DFT results

Within GGA-PBEsol, CaAl2Te4 [P4/nbm] (-1% biaxial strain in the (001) plane) (remark: without LO-TO splitting) is found to have a top optical phonon of 364 cm-1.

Within GGA-PBEsol, Al3NPAs [#156] is found to have a lowest optical phonon at the zone centre (negative if imaginary) of 74.44 cm⁻¹.